- orthorhombic Ti2CoNi5 (Cmcm, orthorhombic): r²SCAN energy of formation -0.40 eV per atom
- (10-11) rhombohedral Li2BaMg2Ge2 surface (R-3m, rhombohedral): r²SCAN+rVV10 ionization potential 2.61 eV
- ZrSb (P213), (100) surface: the study of adsorption in the RPA (on RPBE's orbitals and structures) energy of CO on one atom less that at its best other site, in the RPA 0.26 eV
- orthorhombic scandium digermanide (Cmcm, orthorhombic), isolated Ni impurity: r²SCAN heat of solution of Ni 0.56 eV, heat of solution of Ni at saturation 1.33 eV, change of volume by one atom of Ni -5.1 Å³, binding energy of Ni with a vacancy -0.31 eV
- cubic ZrSi53 (F-43m, cubic): HSE06 energy of formation 0.05 eV per atom
- orthorhombic Ca2Ga3 (Fdd2, orthorhombic): BEEF-vdW density 4.01 g/cm³, energy above competing phases 32 meV/atom, states at Fermi level 0.40 per eV per atom
- cubic ScRh2Al (Fm-3m, cubic): r²SCAN energy of formation -1.16 eV per atom
- CaO2 (I4/mmm): r²SCAN0 computed least direct gap 6.01 eV, density 3.39 g/cm³, energy above competing phases 95 meV/atom [experimental value: density 3.23 g/cm³]